Simulation summary

Formula & Space group & Case & Method & Result & measured \\
\hline
delta-LiAlO$_{2}$ & - & - & r2SCAN & formation energy relative to the convex hull 32 meV/atom; atomization energy per atom 5.65 eV/atom; density 3.53 g/cm^3 & density 3.51 g/cm³ (δ) \\
CaCoP & P4/nmm & - & r2SCAN+rVV10 & bulk modulus B 40 GPa & - \\
Y$_{4}$Ni$_{3}$Pt & Pmm2 & - & r2SCAN & d$_{NN}$(Ni–Ni) 2.50 Å; closest Ni–Pt contact distance 2.65 Å; closest Y–Ni contact distance 2.83 Å; closest Y–Pt contact distance 2.92 Å & - \\
Li$_{2}$Ac$_{3}$OsO$_{9}$ & P$\bar{3}$m1 & Mössbauer hyperfine parameters of 189Os & r2SCAN & Os IS (vs. 189Ir source) -1.80 mm/s & - \\
CaRuGe$_{2}$ & P2$_{1}$/m & - & r2SCAN & formation enthalpy -0.53 eV/atom & - \\
Li$_{2}$PaBr$_{6}$ & P$\bar{3}$1c & - & r2SCAN+rVV10 & E(VB) − E(VB−1) in the spin channel of the valence-band maximum 0.00 eV; splitting between the highest spin-up and highest spin-down valence states 2.38 eV & - \\
BiZrIrO6 & P-31c & - & r2SCAN & avg. Bader vol. (Bi) 17.8 Å3; avg. Bader vol. (Zr) 10.2 Å3; avg. Bader vol. (Ir) 11.5 Å3; avg. Bader vol. (O) 13.7 Å3 & - \\
ordered Sr$_{0.5}$Ca$_{0.5}$Ag & Amm2 & - & r2SCAN & modulus of the calcium nuclear quadrupole coupling e²Qq/h 0.674 MHz; highest ν$_{NQR}$(Ca) 0.140 MHz & - \\
Mn(HSO$_{4}$)$_{2}$·H$_{2}$O & P2$_{1}$/c & - & HSE06 & computed band gap 6.22 eV & - \\
Hf$_{3}$RhPd$_{2}$Al$_{3}$ & P$\bar{6}$2m & - & r2SCAN & elastic constant C$_{11}$ 213 GPa; elastic constant C$_{12}$ 114 GPa; elastic constant C$_{13}$ 160 GPa; elastic constant C$_{33}$ 134 GPa; elastic constant C$_{44}$ 90.5 GPa & - \\
RuCd$_{2}$H$_{6}$ & Fm$\bar{3}$m & - & r2SCAN shifted to the HSE06 gap & static refractive index n(0) 2.45; electronic part of the relative permittivity (ε$_{el}$) 5.98; index of refraction n for 589 nm light 2.54; Abbe number 22; energy at which direct absorption first reaches 1 per micrometre 4.33 eV; computed absorption onset energy minus bandgap 0.42 eV & - \\
Y$_{5}$RuPd$_{4}$ & P4/mmm & - & r2SCAN & width of the photon-energy range with hyperbolic dispersion 0.00 eV; average interband ε₂ between 800 and 2500 nm 26 & - \\